{"compound": "acetylacetone (enol) adsorbed on bare amorphous HfO2", "system": "molecular adsorption, coverage 0.84 nm⁻²", "method": "r2SCAN+rVV10", "remark": "one small patch, and a learned potential made the glass; at best metastable, as a reacted form is lower in r2SCAN+rVV10", "shortest interfacial O-Hf bond, adsorbate O to substrate Hf [Å]": 2.03, "shortest interfacial C-O bond, adsorbate C to substrate O [Å]": 1.42, "largest C-O bond length change upon adsorption [Å]": 0.166, "largest adsorption-induced change in C-C bond length [Å]": 0.116, "largest O-H bond length change upon adsorption [Å]": -0.066}
{"compound": "amorphous SiO2 with a surface OH density of 4.1 nm⁻²", "system": "band of the N-C stretch of CH2 bonded to C and N (mixed with the N-C stretch of CH3 bonded to N; one mode per cell) at the reacting site before the step O-H* + (O)2Hf(NEtMe)2* → (O)3Hf(NEtMe)* + HNEtMe (earlier: Hf(NEtMe)4 binds at O-H and loses NEtMe as HNEtMe, then the grafted group loses NEtMe as HNEtMe to another O-H), 1.5 nm² surface cell", "method": "r2SCAN+rVV10", "remark": "such values missed their lab check in r2SCAN+rVV10; one small patch, and a learned potential made the glass", "harmonic vibrational frequency [1/cm]": 1161}